First-principles data

With LAK on r²SCAN geometries, we obtain for a Ga atom (bonded to 5 O; to 4 O without the defect; 2.41 Å from the defect) at interstitial H (charge +1; as a hydroxyl; nearest metals Ga at 2.4 Å, Ga at 2.5 Å, Ga at 2.8 Å, Ga at 3.3 Å and Ga at 3.3 Å) in amorphous Ga2O3 (remark: such values missed their lab check; a learned potential made the glass; includes a lasting rearrangement of the glass; the sign means little, as η is near 1) a gallium-71 quadrupolar coupling C_Q of -20.2 MHz.
With LAK on r²SCAN geometries, we obtain for a Ga atom (bonded to 5 O; 3.59 Å from the defect) at an O vacancy holding one H (charge +1; as H on metal; the missing O was bonded to 1 Ga and 3 Zn; nearest metals Ga at 1.7 Å, Zn at 2.0 Å, Zn at 2.3 Å, Zn at 2.6 Å and Ga at 3.8 Å) in amorphous InGaZnO₄ with a low mass density of 4.75 g cm⁻³ (remark: such values missed their lab check; a learned potential made the glass) a gallium-71 quadrupolar coupling C_Q of -10.7 MHz.
With r2SCAN meta-GGA, we obtain for a Ga atom (bonded to 5 O at 1.82 to 2.18 Å) in amorphous phase of In-Ga-Zn-O with 1:2:1 cation stoichiometry (defect-free quenched configuration #2) (remark: such values missed their lab check; a learned potential made the glass) a gallium-71 quadrupolar coupling C_Q of -30.1 MHz and an electric field gradient asymmetry parameter of 0.54.
With LAK on r²SCAN geometries, we obtain for a Ga atom (bonded to 5 O at 1.86 to 2.07 Å) in amorphous In-Ga-Zn oxide (In:Ga:Zn = 1:3:2) (defect-free, quenched sample 2) (remark: such values missed their lab check; a learned potential made the glass) a gallium-71 quadrupolar coupling C_Q of 11.4 MHz.